Calculations on one impact of a neutral 25 eV F atom on bare ($\bar{1}$11)-oriented monoclinic HfO$_{2}$ surface (perpendicular impact, aimed 0.80 Å laterally from an O atom 1.2 Å beneath the top and 1.59 Å from a Hf atom 1.2 Å beneath the top, 0 K slab, at the instant of greatest force on the projectile) with PBEsol on r2SCAN geometries (remark: not checked against measurements; one trajectory, not a mean) yield a potential energy V (zero for the slab at rest with the projectile far away) of 8.55 eV.